First-principles data

Within DFT-r2SCAN, cubic TiCoBi (F-43m) (remark: signs depend on the cell's orientation) is found to have an ionic contribution to the Pockels coefficient r41 of -1.22 pm/V.
orthorhombic MgAu2(SO4)4 (Fdd2) was studied in DFT-r2SCAN (remark: signs depend on the cell's orientation), where its ionic contribution to the Pockels coefficient r13 equals -0.62 pm/V, its ionic contribution to the Pockels coefficient r33 equals -0.57 pm/V, its ionic contribution to the Pockels coefficient r51 equals 0.22 pm/V, its ionic contribution to the Pockels coefficient r23 equals -0.22 pm/V and its ionic contribution to the Pockels coefficient r42 equals 0.30 pm/V.
RhSbS (P213) was studied in DFT-r2SCAN (remark: signs depend on the cell's orientation), where its ionic contribution to the Pockels coefficient r41 equals 0.23 pm/V.
AgAlGeTe4 (I-4) was studied in r2SCAN and r2SCAN+rVV10 (remark: signs depend on the cell's orientation), where its ionic contribution to the Pockels coefficient r41 equals -1.67 pm/V, its ionic contribution to the Pockels coefficient r63 equals -0.49 pm/V, its ionic contribution to the Pockels coefficient r51 equals 1.58 pm/V and its ionic contribution to the Pockels coefficient r13 equals 0.37 pm/V.
8H-silicon carbide was studied in DFT-r2SCAN (remark: signs depend on the cell's orientation), where its ionic contribution to the Pockels coefficient r33 equals 0.64 pm/V, its ionic contribution to the Pockels coefficient r13 equals -0.25 pm/V and its ionic contribution to the Pockels coefficient r51 equals -0.25 pm/V.
orthorhombic Ca5TiN4F2 (Amm2) was studied in DFT-r2SCAN (remark: signs depend on the cell's orientation), where its ionic contribution to the Pockels coefficient r23 equals 2.46 pm/V, its ionic contribution to the Pockels coefficient r42 equals 1.98 pm/V, its ionic contribution to the Pockels coefficient r33 equals -1.55 pm/V, its ionic contribution to the Pockels coefficient r51 equals -0.82 pm/V and its ionic contribution to the Pockels coefficient r13 equals 0.15 pm/V.
Within DFT-r2SCAN, rhombohedral AlNb3(PO4)6 (R3) (remark: signs depend on the cell's orientation) is found to have an ionic contribution to the Pockels coefficient r33 of 1.25 pm/V, an ionic contribution to the Pockels coefficient r11 of 0.76 pm/V, an ionic contribution to the Pockels coefficient r22 of -0.32 pm/V, an ionic contribution to the Pockels coefficient r13 of -0.36 pm/V, an ionic contribution to the Pockels coefficient r51 of 0.10 pm/V and an ionic contribution to the Pockels coefficient r41 of -0.21 pm/V.
Within DFT-r2SCAN, rhombohedral BiZn2ScO6 (R3) (remark: signs depend on the cell's orientation) is found to have an ionic contribution to the Pockels coefficient r13 of 4.31 pm/V, an ionic contribution to the Pockels coefficient r51 of 1.86 pm/V, an ionic contribution to the Pockels coefficient r22 of 0.23 pm/V, an ionic contribution to the Pockels coefficient r41 of -0.39 pm/V, an ionic contribution to the Pockels coefficient r11 of 0.03 pm/V and an ionic contribution to the Pockels coefficient r33 of 0.25 pm/V.
monoclinic calcium pyroniobate was studied in DFT-r2SCAN (remark: signs depend on the cell's orientation), where its ionic contribution to the Pockels coefficient r22 equals 16.7 pm/V, its ionic contribution to the Pockels coefficient r32 equals 5.37 pm/V, its ionic contribution to the Pockels coefficient r61 equals 4.87 pm/V, its ionic contribution to the Pockels coefficient r12 equals 3.50 pm/V, its ionic contribution to the Pockels coefficient r43 equals 1.68 pm/V and its ionic contribution to the Pockels coefficient r41 equals 0.32 pm/V.
orthorhombic TiP2S6 (Fdd2) was studied in DFT-r2SCAN (remark: signs depend on the cell's orientation), where its ionic contribution to the Pockels coefficient r23 equals 4.16 pm/V, its ionic contribution to the Pockels coefficient r33 equals -4.91 pm/V, its ionic contribution to the Pockels coefficient r42 equals 2.77 pm/V, its ionic contribution to the Pockels coefficient r13 equals 3.98 pm/V and its ionic contribution to the Pockels coefficient r51 equals 1.25 pm/V.
LaSiO3F (P-62c) was studied in DFT-r2SCAN (remark: signs depend on the cell's orientation), where its ionic contribution to the Pockels coefficient r11 equals -1.39 pm/V.
rhombohedral CuAlP2Se6 (R3) was studied in r2SCAN and r2SCAN+rVV10 (remark: signs depend on the cell's orientation), where its ionic contribution to the Pockels coefficient r33 equals 0.88 pm/V, its ionic contribution to the Pockels coefficient r22 equals -0.08 pm/V, its ionic contribution to the Pockels coefficient r51 equals -0.14 pm/V, its ionic contribution to the Pockels coefficient r13 equals -0.20 pm/V, its ionic contribution to the Pockels coefficient r11 equals -0.19 pm/V and its ionic contribution to the Pockels coefficient r41 equals -0.02 pm/V.